Calculated properties

At the PET-OMat-S (machine-learned potential) level, BaSrPt2Al2 (No. 25) (1/1 superlattice) shows an atomic volume of 26.4 Å³/atom.